{"compound": "Cu₂InGaS₄", "space_group": "I4̄2m", "system": "CB electrons", "method": "r2SCAN+SOC", "remark": "The undoped crystal's own electrons and holes change the coefficient by 10 μV/K or more up to 10¹⁸ per cm³ at 900 K, and the second set's often at heavier doping and lower temperature too. Those values hang on the gap, and on giving electrons and holes the same relaxation time. r2SCAN usually makes a gap too narrow. HSE06 gives these bands a gap of 1.42 eV", "Seebeck coefficient at 900 K (doping 1e+18 per cm³) [μV/K]": -260, "Seebeck coefficient at 900 K (doping 1e+19 per cm³) [μV/K]": -215, "Seebeck coefficient at 900 K (doping 1e+20 per cm³) [μV/K]": -99}
{"compound": "VAs₂ (vanadium diarsenide)", "space_group": "C2/m", "system": "CB electrons", "method": "r2SCAN+SOC", "remark": "The undoped crystal's own electrons and holes change the coefficient by 10 μV/K or more up to 10²⁰ per cm³ at 300 K, up to 10²¹ at 600 K and up to 10²¹ at 900 K, and the second set's often at heavier doping and lower temperature too. Those values hang on the overlap, and on giving electrons and holes the same relaxation time. r2SCAN can close a real gap. HSE06 gives these bands no gap", "Seebeck coefficient at 900 K (doping 1e+18 per cm³) [μV/K]": -15, "Seebeck coefficient at 900 K (doping 1e+19 per cm³) [μV/K]": -16, "Seebeck coefficient at 900 K (doping 1e+20 per cm³) [μV/K]": -21, "Seebeck coefficient at 900 K (doping 1e+21 per cm³) [μV/K]": -48}